* an As dangling bond (backed by two Ga and one In) with added F near the interface of Al2O3 on In0.5Ga0.5As(110), 0.6 Å into the In0.5Ga0.5As from interface 1, the upper (110) face of In0.5Ga0.5As against Al2O3: hybrid DFT (HSE06) (remark: one site in one model; a metastable level; a lower structure may be missing; the passivant doesn't stay bonded at the defect; the defect moves or rebonds away from this site; this method missed its lab check) 0/-1 trap level above the In0.5Ga0.5As valence band edge 0.16 eV